RPBE//rev-vdW-DF2 gives Mo(C6H6)(CO)3 on O/Mo(110) at an O precoverage of 11.4 atoms/nm² (1.75 nm² cell) (remark: the same calculation in rev-vdW-DF2 missed its lab check on clean surfaces; the layer rearranges into a higher form than its reference, and a lower one may exist; the layer has a lower arrangement that the search missed) an adsorption energy (negative if bound) of 1.25 eV.
HSE06-D3//r²SCAN+rVV10 gives adsorbed PH3 on amorphous HfO2 at an OH coverage of 6.7 groups per nm² (coverage 0.84 per nm², intact) (remark: not checked against measurements; one small patch, and a learned potential made the glass) an adsorption energy (negative if bound) of -0.70 eV.
vdW-DF2 predicts that Zr(NEtMe)4 adsorbed on Ru(0001), with a quarter layer of O in hcp hollows (2×2) (coverage 0.57 per nm², intact) (remark: not checked against measurements) has an adsorption energy (negative if bound) of -1.54 eV.
ωB97M-V//r²SCAN+rVV10 predicts that HNMe2 adsorbed on 4H-SiC(0001), with one OH on each top Si atom (coverage 1.02 per nm², intact) (remark: not checked against measurements; an idealized termination) has an adsorption energy (negative if bound) of -0.57 eV.
r²SCAN+rVV10 gives butanal adsorbed on amorphous SiO2 with 4.1 OH per nm² (coverage 0.69 per nm², intact) (remark: this method missed its lab check; one small patch, and a learned potential made the glass; the surface is metastable, as it has a lower form; at best metastable, as a reacted form is lower in r2SCAN+rVV10) an adsorption energy (negative if bound) of -1.19 eV.
r²SCAN+rVV10 predicts that Ni(acac)2 on α-Al2O3(0001) bearing 15.3 nm⁻² bridging OH (coverage 0.73 per nm², intact) (remark: not checked against measurements) has an adsorption energy (negative if bound) of -1.69 eV.
RPBE//rev-vdW-DF2 gives surface-bound CH2CCHCCH on aluminum-terminated RuAl(100) (remark: the same calculation in rev-vdW-DF2 missed its lab check) an adsorption energy (negative if bound) of -1.78 eV and a formation energy (against CH4(g) and H2(g)) of 7.87 eV.
rev-vdW-DF2//r²SCAN+rVV10 predicts that ZrCl4 adsorbed at the hydroxylated (001) surface of anatase TiO2, with a terminal OH density of 4.7 nm⁻² (coverage 0.78 per nm², intact) (remark: not checked against measurements; the real surface's reconstruction is left out) has an adsorption energy (negative if bound) of -1.24 eV.